Calculated properties

GGA-PBEsol run on ordered In₀.₂Al₀.₈P₀.₄Sb₀.₆ (space group No. 160) finished: lowest optical phonon at the zone centre (negative if imaginary) = 29.76 cm⁻¹, mean lattice thermal conductivity at 300 K = 9.679 W/(m K), lattice thermal conductivity across the c axis at 300 K = 12.90 W/(m K), mean lattice thermal conductivity at 300 K with a single isotope of each element = 9.757 W/(m K)
GGA-PBEsol run on YSbV₂O₈ (space group No. 3) finished: theoretical band gap = 2.3 eV
PET-OMAD-S (machine-learned potential) run on Ca3SnSe4 (space group Cmmm) finished: volume = 26 Å³ per atom
GGA-PBEsol run on La3SbAs2 (space group Immm) finished: volume = 30 Å³ per atom
r²SCAN run on BaSnF₆ (space group No. 166) finished: volume = 15 Å³ per atom
RPA@r²SCAN run on ZrSH₂ (space group No. 160) finished: energy of formation = -1.0 eV per atom
r²SCAN run on PbBiVO₅ (space group No. 2), pressure: 5 GPa finished: lowest optical phonon at the zone centre (negative if imaginary) = 47.58 cm⁻¹, mean electronic relative permittivity = 5.409, long-wavelength refractive index (mean over directions) = 2.326
GGA-PBEsol run on PbSnO₃ (space group No. 62) finished: density = 9.213 g/cm³, mean distance to the nearest neighbour = 2.162 Å, lattice constant a = 5.757 Å, lattice constant b = 8.127 Å, lattice constant c = 5.761 Å, mean distance from the Pb site to its 8 nearest neighbours = 2.709 Å [measured: PbSnO3 (phase not stated): density = 8.1 g/cm³]